Simulation summary

revTPSS gives a sheet of PoHgSe2 (C2/m) (1 layer) (remark: doubtful: it includes the strain energy of another functional's geometry) a formation energy from the elements of -0.06 eV atom⁻¹.
AM05 predicts that PtSrBaO$_{3}$ (#12) (remark: doubtful: it includes the strain energy of another functional's geometry) has a formation energy from the elements of -2.09 eV atom⁻¹.